AuScTe$_2$ (space group #164) by PET-OMat-S (machine-learned potential) → ΔH$_f$ -0.7 eV/atom
ordered Hf$_{0.5}$Zr$_{0.5}$Ge (space group #123) by PBE → ΔH$_f$ -0.7 eV/atom
ZrSSe (space group #160) by PBE+D3(BJ) → ΔH$_f$ -1.4 eV/atom
PbTiO2S (space group P4/mmm) by PBE → ΔH$_f$ -1.7 eV/atom
Li$_3$AsTe$_4$ (space group #121) by PBE → ΔH$_f$ -0.5 eV/atom
Ti$_6$BC$_3$ (space group #38) by PBEsol → ΔH$_f$ -0.6 eV/atom
Pb2TiSnO6 (space group P4/mmm) by PBE → ΔH$_f$ -1.8 eV/atom
C14 ScMn2 (space group P63/mmc) by LDA → ΔH$_f$ -0.2 eV/atom
Ga5P3As2 (space group R3m) by PBEsol (remark: doubtful: it includes the strain energy of another functional's geometry) → ΔH$_f$ -0.4 eV/atom
tetragonal BaO2 (space group I4/mmm) by MACE-MPA-0 (machine-learned potential) → ΔH$_f$ -2.0 eV/atom [lab value: formation enthalpy -629.7 kJ/mol (298 K)]
NiCu$_2$ (space group #225) by r2SCAN → ΔH$_f$ 0.5 eV/atom
Fe2CoGa (space group Fm-3m) by PBEsol → ΔH$_f$ -0.1 eV/atom
Cd$_3$BiSbAs$_2$ (space group #187) by PBEsol (remark: doubtful: it includes the strain energy of another functional's geometry) → ΔH$_f$ 0.2 eV/atom
SrF2 (space group Pmc21) by PBEsol (remark: doubtful: it includes the strain energy of another functional's geometry) → ΔH$_f$ -3.7 eV/atom [lab value: SrF2 (Fm-3m): formation enthalpy -1217 kJ/mol (298.15 K)]
Y6AlN7 (space group C2/m) by PBE → ΔH$_f$ -1.5 eV/atom
YScBN$_3$ (space group #156) by PBE (remark: doubtful: it includes the strain energy of another functional's geometry) → ΔH$_f$ -0.5 eV/atom
Y$_4$P$_2$O$_3$ (space group #187) by MACE-MPA-0 (machine-learned potential) → ΔH$_f$ -2.4 eV/atom
Mn$_3$CuV$_2$O$_9$ (space group #158) by PBE+U → ΔH$_f$ -2.0 eV/atom
KAlTi$_2$O$_6$ (space group #123) by optB88-vdW (remark: doubtful: it includes the strain energy of another functional's geometry) → ΔH$_f$ -2.6 eV/atom
Co$_{22}$CdB$_6$ (space group #225) by PBE → ΔH$_f$ -0.1 eV/atom
WMo2ReS8 (space group Pmm2) by PBE+D3(BJ) → ΔH$_f$ -0.8 eV/atom
Hf$_4$CN$_3$ (space group #47) by MACE-MPA-0 (machine-learned potential) → ΔH$_f$ -1.7 eV/atom
AuAgSn$_8$ (space group #21) by PET-OMat-S (machine-learned potential) → ΔH$_f$ 0.0 eV/atom
HfZr3 (space group P-6m2) by PET-OMAD-S (machine-learned potential) → ΔH$_f$ 0.0 eV/atom
Fe$_2$CoPtNi$_4$ (space group #25) by MACE-MPA-0 (machine-learned potential) → ΔH$_f$ -0.1 eV/atom
AuLiTe4 (space group P2/c) by MACE-MPA-0 (machine-learned potential) → ΔH$_f$ -0.3 eV/atom
LiRuY$_2$ (space group #225) by MS2 → ΔH$_f$ -0.2 eV/atom
Mn$_3$Pt (space group #115) by SevenNet-l3i5 (machine-learned potential) (remark: doubtful) → ΔH$_f$ 0.0 eV/atom
SnSi2 (space group Cm) by PET-MAD-S 1.6 (machine-learned potential) → ΔH$_f$ 0.1 eV/atom
titanium(IV) oxide(B) by LDA (remark: doubtful: it includes the strain energy of another functional's geometry) → ΔH$_f$ -3.4 eV/atom [lab value: TiO2 (rutile, P42/mnm): formation enthalpy -944.75 kJ/mol (298 K, internally consistent dataset, optimised value)]
In2PN (space group P-4m2) by PBE+D3(BJ) → ΔH$_f$ 0.1 eV/atom
BiScSTe$_2$ (space group #160) by MACE-MPA-0+D3(BJ) (machine-learned potential) → ΔH$_f$ -0.9 eV/atom